We ran r2SCAN with semicore states on an O atom (bonded to 1 In, 1 Ga and 1 Zn at 1.83 to 2.11 Å) in amorphous 1:1:2 indium-gallium-zinc oxide (no defects, quench #3) (remark: such values missed their lab check; a learned potential made the glass) and found that its NQCC C_Q for ¹⁷O is -2.36 MHz.
When HfO$_{2}$:Lu (Pca2₁, 12.5% cation-site substitution, 3.12% of O sites vacant for charge balance) (zero stress, single Hf$_{28}$Lu$_{4}$O$_{62}$ SQS, single domain, axis 1 ∥ long axis, axis 3 ∥ P (fluorite reference)) is calculated with LDA (remark: not checked against measurements), the C$_{11}$ is 368 GPa, the C$_{22}$ is 400 GPa, the C$_{33}$ is 404 GPa, the C$_{23}$ is 142 GPa, the C$_{13}$ is 132 GPa and the C$_{12}$ is 161 GPa.
When the aqueous half-reaction [MoOF(OH)3]⁻ + H2O + H⁺ + e⁻ ⇌ [MoF(OH)4(H2O)]⁻ is calculated with PBE0-D3(BJ)/SMD//B3LYP-D4 with no outer waters (remark: the same calculation in ωB97M-V/SMD missed its lab check; the method's mean absolute error on like measurements is 0.38 V), the standard reduction potential E° versus the standard hydrogen electrode is -0.81 V.
When the reaction Ru(dmbd)(CO)3* → Ru(dmbd)(CO)2* + CO* on Ru(0001) precovered with 7.5 H per nm² (1.59 nm² cell, dmbd: 2,3-dimethylbutadiene) is calculated with harmonic transition-state theory on optB88-vdW//rev-vdW-DF2 (remark: the same calculation in rev-vdW-DF2 missed its lab check on clean surfaces' barriers; may be too fast, as any rise to the separated fragments isn't counted), the log₁₀ of the reaction probability per gas-surface collision at 300 °C, without blocking by the layer is 0.0.
We ran r2SCAN+rVV10 on a free-standing (101) film of 8 cation layers cut from polar orthorhombic (Pca21) ZrO2 (polar axis c, with 3 × (O replaced by NH) on each face per 37 Å² cell, faces named by its polarization as cut) (remark: not checked against measurements; the film left that phase as it relaxed, and what it became depends on the search) and found that its cation layer 7 effective coordination number (layers numbered from the +P face) is 6.1 and its cation layer 8 effective coordination number (layers numbered from the +P face) is 5.4.
We ran rev-vdW-DF2 on the surface reaction WCl$_{6}$(ads) + SiH$_{3}$(ads) → WCl$_{5}$(ads) + SiH$_{3}$Cl(ads) on W(110) (remark: this method missed its lab check; close to its periodic image, so may depend on the cell's size; only an estimate, as no saddle converged; further bonds break past the saddle) and found that its E$_{TS}$ − E$_{IS}$, with the reactants adsorbed separately as the initial state is 0.42 eV.
We ran DD-PBE0 on HSE06 geometries on Si on Al's site next to a vacancy of O in α-Al2O3 (R-3c) (charge -2, spin 1/2, about C1 symmetry, nucleus: Si with 1 O at 1.90 Å, part of the defect and with the most spin) and found that its spin density integrated over the atom's Voronoi cell is 0.591 electrons.
When the aqueous cleavage of the Ge-H bond of GeH(GeH3)2-H (a cluster model of germanium) by HF with acetic acid (reactants plus 3 explicit H2O, preformed etchant complex conc. 1 M, direct non-adduct route) is calculated with r2SCAN-D4/SMD//B3LYP-D4 (remark: this method missed its lab check), the relative Gibbs energy of the pre-reactive complex (25 °C, separated reactants as zero) is 23.2 kJ mol⁻¹, the G(TS) − ΣG(isolated reactants) at 25 °C for Ge–F formation and Ge–H scission with transfer of 5 H is 118.6 kJ mol⁻¹ and the Gibbs free energy of the product complex relative to the separated reactants at 25 °C is 19.5 kJ mol⁻¹.
We ran r²SCAN on the 24 Ga atoms in a-InGaZnO$_{4}$ at a low density of 5.24 g/cm³ (no defects, quench #8) (remark: not checked against measurements; a learned potential made the glass) and found that its average initial-state Ga 1s binding energy shift of the 23 atoms coordinated by 4 O, relative to the average over all Ga atoms is 0.01 eV.
We ran r²SCAN on C40 NbSi2(0001) with a flat, clean surface (primitive 2D unit cell of the surface) and found that its first-to-second-layer spacing relaxation, Δd$_{12}$ (contraction negative) is -0.3 %.
When the reaction SiMe3(NEt2) → SiMe3* + NEt2* (SiMe3(NEt2) = (diethylamino)trimethylsilane) on amorphous HfO2 with 6.7 OH per nm² (1.19 nm² cell) is calculated with ωB97M-V//r2SCAN+rVV10 (remark: not checked against measurements; a product has no bond to the surface, and might desorb; one patch of a glass that a learned potential made), the reaction energy from the separated reactants to the adsorbed products is -0.56 eV.
We ran transition-state theory on HSE06-D3(BJ)//r2SCAN+rVV10 with a ωB97M-V cluster correction on the etch step (*Si)(*SiF)SiF2 + HF(g) → (*SiF)SiF3 + *SiH (HF breaking the Si-Si back bond; once the site has reacted with 1 F2) on Si(110), with one F on each top Si atom (1.25 nm² cell) (remark: r2SCAN+rVV10 missed its lab check on barriers) and found that its log10 of the elementary-step rate per free surface site in s⁻¹ from the gas at p = 1 Torr and T = 25 °C is -16.0, its log10 of the elementary-step rate per free surface site in s⁻¹ from the gas at p = 1 Torr and T = 250 °C is -8.1, its log10 of the elementary-step rate per free surface site in s⁻¹ from the gas at p = 1 Torr and T = 600 °C is -3.9, its log10 of the elementary-step rate constant in s⁻¹ from the adsorbed state at T = 25 °C is -10.5 and its log10 of the elementary-step rate constant in s⁻¹ from the adsorbed state at T = 250 °C is -1.1.